First-principles data

With r2SCAN+rVV10//rev-vdW-DF2, we obtain for SiI2 on Si-terminated Mo3Si(110) with 4.4 Cl atoms per nm² preadsorbed (1.35 nm² cell) (remark: the same calculation in rev-vdW-DF2 missed its lab check on clean surfaces; an adsorbed state may be short-lived) a change in adsorption energy relative to the clean surface (positive = weaker binding) of -0.16 eV.
Calculations on an extra C atom in amorphous Ta50Si20N30 (mean over cells, without zero-point energy) with PBEsol on rescaled r2SCAN geometries (remark: not checked against measurements; a cell of the glass isn't fully settled; the settled glass's own saddles weren't calculated, which makes the barrier unsure; for H in metallic glasses such barriers are mostly above the measured ones; a learned potential made the glass) yield an EP per atom, from diamond of 2.09 eV.
Calculations on Ag diffusion along the Σ7 (321)[-111] symmetric tilt grain boundary in fcc Rh with PBEsol (remark: the same calculation in r2SCAN missed its lab check) yield a segregation energy referenced to the solute's lowest-energy site in bulk Rh (negative values favor segregation) of -0.29 eV.
Calculations on an O atom (of a hydroxyl; neighbours Zn at 2.01 Å (which has 5 O), In at 2.16 Å (6 O); H at 0.971 Å; 0.97 Å from the defect) at interstitial H (charge -1; as a hydroxyl; nearest metals Zn at 2.2 Å, In at 2.5 Å, Zn at 2.5 Å, Zn at 2.6 Å and Zn at 2.7 Å) in amorphous In-Zn oxide (In:Zn = 1:2) with HSE06 ΔSCF on r2SCAN geometries (remark: a learned potential made the glass; it may ionize in a larger cell; metals trap two of the electrons, and in HSE06 such forms are almost never as stable as charge +1; includes a lasting rearrangement of the glass; without the cell's charged background, about 0.2 eV higher per unit of positive charge) yield a ΔBE(O 1s) relative to the O mean in the defect-free film of 0.75 eV.
Calculations on Ti on the Hf site complexed with the H interstitial (Ti_Hf–H_i) in hafnon (HfSiO4) (charge 0, C1 symmetry, local vibrational mode: the 2nd highest of 3, in a phonon gap) with r2SCAN (remark: its lab check passed, but had no case like this) yield a ¹⁶O → ¹⁸O isotope shift of the harmonic frequency for an O atom 0.98 Å from the defect H atom of -21.8 cm^-1.
Calculations on the protolytic ligand substitution of NbBr5(g) with CH3CH(CH3)OH(g) that produces Nb(CH3CH(CH3)O)Br4(g) and releases HBr(g) with ωB97M-V//ωB97X-D3(BJ) (remark: this method missed its lab check on transition metals' reaction enthalpies) yield a ΔH of reaction at 298 K of -55.0 kJ mol⁻¹, a reaction Gibbs free energy (T = 100 °C, p = 1 bar) of -46.8 kJ mol⁻¹, a reaction Gibbs free energy (T = 200 °C, p = 1 bar) of -44.0 kJ mol⁻¹, a reaction Gibbs free energy (T = 300 °C, p = 1 bar) of -41.0 kJ mol⁻¹ and a reaction Gibbs free energy (T = 400 °C, p = 1 bar) of -38.1 kJ mol⁻¹.
Calculations on the intermediate in the aqueous cleavage of the Si-H bond of SiH2(SiH3)-H (a cluster model of silicon) by OH⁻ with N(CH3)4⁺ (3 further explicit waters, etchant at 1 mol/L, its parts already together, associative path; at this point: adduct) with B3LYP-D4/C-PCM yield an interatomic distance r(Si-H) for the bond to the departing group of 1.585 Å, a new Si–O bond length of 1.908 Å and an angle between the newly formed bond and the leaving-group bond of 177 deg.
With r2SCAN-D4/SMD//B3LYP-D4, we obtain for HF2⁻ attack on a SiF3-OSiF3 cluster representing SiO2 with Si–O bond rupture in aqueous medium (3 further explicit waters, etchant at 1 mol/L, associative path) (remark: this method missed its lab check; no saddle was found, so a constrained structure stands in for it) a first transition-state free energy referenced to the reactants at infinite separation (silicon–fluorine bond formation, 25 °C) of 17.5 kJ mol⁻¹.
Calculations on Ga on the Ti site (Ga_Ti) in rutile (TiO2) (net spin 2 μB at charge +1 and 1 μB at charge 0) with DD-r2SCAN (remark: depends on the cell's size; the host itself traps this carrier about as well) yield a charge-state transition level (1+/0) referenced to the VBM of 0.36 eV and a charge-state transition level (1+/0) under the CBM of 3.11 eV.
With r2SCAN-D4/SMD//B3LYP-D4 with no outer waters, we obtain for the aqueous conversion of [Mg(H3SiO4)(OH)(H2O)4] (octahedral, singlet, ligand bound by 1 O, protonated at O ×3) to [Mg(H3SiO4)(OH)(H2O)3] (trigonal bipyramidal, singlet, ligand bound by 1 O, protonated at O ×3) (balanced by liquid water; ligand, in any protonation state: silicate) (remark: not checked against measurements) a ΔG⦵ at 25 °C of 5.1 kJ mol⁻¹.
With ωB97M-V//r2SCAN+rVV10, we obtain for the reaction O-H* + O-Sn(OMe)3* → (O)2Sn(OMe)2* + MeOH (later ligand exchange; following O-H* + Sn(OMe)4 → O-Sn(OMe)3* + MeOH; the grafted Sn is bonded to one O and one OH of the surface) on hydroxylated rutile SnO2(110) (4.7 terminal OH nm⁻², 4.7 bridging OH nm⁻²) (1.29 nm² cell) (remark: r2SCAN+rVV10 missed its lab check on barriers; a lower path may exist; sensitive to the slab's thickness; the starting surface has a lower form) an activation energy of 0.60 eV, a ΔE‡_rev (adsorbed products) of 0.47 eV and an overall energy barrier including desorption (largest rise from any state to a later one) of 0.96 eV.
Calculations on S on the O site complexed with Y on the Hf site (S_O–Y_Hf) in monoclinic HfO2 in P21/c, No. 14 (charge -1, on the O site with 3 Hf at 2.04 to 2.14 Å) with r2SCAN (remark: such values missed their lab check) yield an initial-state O 1s core-level binding-energy shift relative to the perfect crystal (single atom 3.9 Å from the defect center, lower value of the 2 inequivalent sites at that distance) of -0.40 eV and an initial-state ΔEB(O 1s) w.r.t. perfect crystal (one atom at r = 3.9 Å from defect center, higher-valued of 2 site types at this r) of -0.18 eV.